Calculated properties

compound & case & theory & remark & electric quadrupole coupling constant C_Q of the O-17 nucleus [MHz] \\
\hline
amorphous InGaZnO$_{4}$ generated with a cooling rate of 3 K/ps & O atom (bonded to 1 In, 2 Ga and 1 Zn; 2.79 Å from the defect) at an O vacancy holding one H (charge +1; as H on metal; the missing O was bonded to 1 In, 1 Ga and 2 Zn; nearest metals Ga at 1.9 Å, Zn at 2.1 Å, Zn at 2.5 Å, In at 2.6 Å and Ga at 3.5 Å) & HSE06 on r2SCAN geometries & such values missed their lab check; a learned potential made the glass & -3.80 \\